Calculated properties

crystal	system	functional	remark	result
reaction Ru(tmm)* + O* → Ru* + CH2C(CH2)CH2O* on Ru(10-15)	tmm: trimethylenemethane	optB88-vdW//rev-vdW-DF2	the same calculation in rev-vdW-DF2 missed its lab check; only an estimate, as no saddle converged	energy barrier measured from the isolated adsorbed reactants 2.26 eV
Pca2_1 Hf0.5Zr0.5O2:Mo with 12.5% Mo and 6.25% charge-compensating vacancies, both on the cation sublattice	stress-free, one quasi-random Zr14Hf12Mo4O64 cell	LDA	-	average low-frequency dielectric constant at constant strain 26.4; static dielectric constant for E ∥ a (long axis), clamped cell 23.3; strain-clamped static dielectric constant εbb 26.8; clamped static relative permittivity along the polar axis c 29.1